With PBEsol + SOC + Landauer transport, we obtain for P solute at the Σ5 (310)[001] STGB in bcc W (interstitial, 3.15 solute atoms per nm²) (remark: the same calculation in r2SCAN missed its lab check on pure metals' clean boundaries; the solute changed the boundary's structure; may not be converged) an excess specific resistance relative to the clean boundary of 0.090 fΩ m², an AR of 1.33 fΩ m², a 1 − T̄ (T̄ = mean electron transmission probability) of 51.8 % and an areal Landauer conductance of 0.3891 ×10¹⁵ S/m².

With PBEsol + SOC + Landauer transport, we obtain for Si at the Σ5 (001) twist grain boundary in fcc Ir (substituting for Ir, 1.35 solute atoms per nm²) (remark: the same calculation in r2SCAN missed its lab check on pure metals' clean boundaries; may not be converged) an excess specific resistance relative to the clean boundary of 0.031 fΩ m², an AR of 0.643 fΩ m², a 1 − T̄ (T̄ = mean electron transmission probability) of 55.3 % and an areal Landauer conductance of 0.8600 ×10¹⁵ S/m².